rutile tin(IV) oxide, S-for-O substitution, total spin moment of 0 μB in the +6 charge state and 1 μB in the +5 charge state, with a metastable structure in the +5 charge state by DFT-HSE06 (remark: it has rearranged away from the named sites; one charge is never the lowest (negative U); the same atoms are lower as another defect; an unsure charge correction; from an extrapolated curve; such values missed their lab check) => lattice relaxation energy in charge state +5, starting from the relaxed structure of charge state +6 2.22 eV
monoclinic gallium sesquioxide, S-for-O substitution adjacent to a vacant Ga site, 4 O around the Ga site (mean 1.84 Å) and 3 Ga around the O site (mean 1.87 Å), M = 1 μ_B for charge 0, 0 μ_B for charge -1 by DFT-r2SCAN (remark: the same atoms are lower as another defect; such values missed their lab check) => lattice relaxation energy in charge state 0, starting from the relaxed structure of charge state -1 1.03 eV, Huang-Rhys parameter for charge state 0, from the relaxed geometry of charge state -1 32, effective phonon energy ħΩ in charge state 0, along the 0/-1 configuration coordinate 26 meV, lattice relaxation energy in charge state -1, starting from the relaxed structure of charge state 0 1.19 eV, Huang-Rhys parameter for charge state -1, from the relaxed geometry of charge state 0 34, effective phonon energy ħΩ in charge state -1, along the 0/-1 configuration coordinate 30 meV